CeCoSi (space group P4/nmm), ε = +1.5% along [001], all other strain components zero / CHGNet 0.3.0 (machine-learned potential) / energy relative to the unstrained cell 0.841 meV/atom / uniaxial stress, positive in tension 0.984 GPa
scandium orthoaluminate (space group P6<sub>3</sub>/mmc) / PBEsol (remark: doubtful: the cell is unstable against strain in DFT) / elastic constant C11 256.8 GPa / elastic constant C12 271.0 GPa / elastic constant C13 75.93 GPa / elastic constant C33 292.0 GPa / elastic constant C44 72.35 GPa
PtFeP<sub>2</sub> (space group P2<sub>1</sub>/m) / SCAN+rVV10 / net moment 0.11 μB per atom
Na2UF6 (space group P321) / SevenNet-0 (machine-learned potential) / shear modulus (Hill average) 21.78 GPa / Young's modulus (Hill average) 55.90 GPa / elastic constant C11 67.48 GPa / elastic constant C12 31.67 GPa / elastic constant C13 23.27 GPa / elastic constant C33 98.11 GPa
diyttrium triselenide (space group P-3m1) / MN15-L / onset of strong absorption (10 per μm) 2.631 eV / reflectance at 589 nm 27.49 % / refractive index at 589 nm 3.202 / extinction coefficient at 589 nm 0.082 / refractive index at 193 nm 1.984 / extinction coefficient at 193 nm 1.984
CuRuI<sub>6</sub> (space group C2/m) / r²SCAN+D3(BJ) / volume 32.0 Å³ per atom
CoNiCl6 (space group P-31m), +1% uniaxial strain along [0001] / rev-vdW-DF2 / mean transverse strain -0.112 %
SrMnAgP (space group P4/nmm) / r2SCAN / net moment 0.56 μB per atom
In<sub>5</sub>Al<sub>3</sub>N<sub>4</sub>As<sub>4</sub> (space group R3m) / PET-OMAD-S (machine-learned potential) (remark: without LO-TO splitting) / top optical phonon 700 cm⁻¹
Ti<sub>2</sub>RuNiBi<sub>2</sub> (space group I-42d), in the unit cell of Zr<sub>2</sub>RuNiBi<sub>2</sub> / HSE06 / calculated band gap 0.64 eV
Ca<sub>2</sub>Cu<sub>2</sub>ZnO<sub>2</sub>S<sub>2</sub> (space group I4/mmm) / MACE-MPA-0 (machine-learned potential) (remark: without LO-TO splitting) / top optical phonon 577 cm⁻¹
Hf<sub>4</sub>TiS<sub>4</sub>Se<sub>6</sub> (space group P3m1) / HSE06 / calculated band gap 0.55 eV
MnFe<sub>3</sub>Co<sub>3</sub> (space group Fmm2), +2.4% uniaxial strain parallel to [010] / r2SCAN / longest distance from Co to its first shell of neighbours 2.515 Å / mean transverse strain -0.451 %
Ca<sub>3</sub>Ga<sub>3</sub>Si<sub>2</sub>SbO<sub>14</sub> (space group P321) / MACE-MPA-0+D3(BJ) (machine-learned potential) / volume 12.5 Å³ per atom
VSeTe (space group P3m1) / r2SCAN / density of states within about 0.2 eV of the Fermi level 0.640 states/eV per atom / mean Fermi velocity 2.149 10⁵ m/s / spin polarisation near the Fermi level 78.70 % / largest spin moment on one atom 1.469 μB
Sc<sub>5</sub>As<sub>4</sub>S (space group I4/mmm) / r2SCAN / density of states within about 0.2 eV of the Fermi level 0.228 states/eV per atom / shear modulus (Hill average) 64.46 GPa / Young's modulus (Hill average) 157.3 GPa / elastic constant C11 173.2 GPa / elastic constant C12 73.41 GPa / elastic constant C13 34.65 GPa